First-principles data

With transition-state theory on optB88-vdW//r2SCAN+rVV10, we obtain for (dimethylamino)trimethylsilane adsorbed on Ru (10-10), bare (0.92 nm² of surface per supercell) (remark: not checked against measurements; its electronic state is in doubt; r2SCAN+rVV10's magnetism here may be an artefact) a molecular desorption activation energy from the local Arrhenius slope at 250 °C of 1.58 eV, a base-10 logarithm of the rate constant for desorption of the intact molecule in s⁻¹ at 150 °C of 0.2, a base-10 logarithm of the rate constant for desorption of the intact molecule in s⁻¹ at 250 °C of 3.8, a base-10 logarithm of the rate constant for desorption of the intact molecule in s⁻¹ at 350 °C of 6.2 and a base-10 logarithm of the rate constant for desorption of the intact molecule in s⁻¹ at 450 °C of 8.0.

Calculations on tricarbonyl(cycloheptatriene)molybdenum adsorbed on OH- and NH-terminated β-Si3N4(0001) (6.0 OH/nm², 6.0 NH/nm²) (1.50 nm² of surface per supercell) with transition-state theory on rev-vdW-DF2//r2SCAN+rVV10 (remark: not checked against measurements; the slab has a lower form) yield a molecular desorption activation energy from the local Arrhenius slope at 250 °C of 0.54 eV, a base-10 logarithm of the rate constant for desorption of the intact molecule in s⁻¹ at 150 °C of 11.7 and a base-10 logarithm of the rate constant for desorption of the intact molecule in s⁻¹ at 250 °C of 12.9.

Calculations on RuO4 adsorbed on a full inhibitor layer of 1,2,4-triazole (bound by triazole → C2H2N3* + ½ H2; 5.6 per nm²) on clean (100) surface of TiN (1.78 nm² of surface per supercell) with transition-state theory on r2SCAN+rVV10 (remark: not checked against measurements; with estimated vibrations) yield a molecular desorption activation energy from the local Arrhenius slope at 250 °C of 0.42 eV, a log10(A_des / s⁻¹) for molecular desorption at 250 °C of 15.4, a base-10 logarithm of the rate constant for desorption of the intact molecule in s⁻¹ at 150 °C of 10.4, a base-10 logarithm of the rate constant for desorption of the intact molecule in s⁻¹ at 250 °C of 11.4 and a base-10 logarithm of the rate constant for desorption of the intact molecule in s⁻¹ at 350 °C of 12.0.

With transition-state theory on ωB97M-V//r2SCAN+rVV10, we obtain for Mo(C6H6)2 adsorbed on amorphous Al2O3 surface with an OH density of 7.2 nm⁻² (1.11 nm² of surface per supercell) (remark: not checked against measurements; a structure isn't fully relaxed; one patch of a glass that a learned potential made; the slab has a lower form) a molecular desorption activation energy from the local Arrhenius slope at 250 °C of 0.88 eV, a base-10 logarithm of the rate constant for desorption of the intact molecule in s⁻¹ at 150 °C of 6.0, a base-10 logarithm of the rate constant for desorption of the intact molecule in s⁻¹ at 250 °C of 8.0, a base-10 logarithm of the rate constant for desorption of the intact molecule in s⁻¹ at 350 °C of 9.4 and a base-10 logarithm of the rate constant for desorption of the intact molecule in s⁻¹ at 450 °C of 10.3.